Q: What does HSE06 give for LaLi3Al2 (P6/mmm)?
A: The average DOS within approximately ±0.2 eV of the Fermi level is 0.508 states/eV per atom.

Q: What does SCAN give for ordered Hf<sub>0.25</sub>Zr<sub>0.75</sub>Co (Pmmm, No. 47)?
A: The average DOS within approximately ±0.2 eV of the Fermi level is 0.490 states/eV per atom, the spin polarization around the Fermi energy is 49.23 % and the maximum local spin moment is 1.423 μ_B.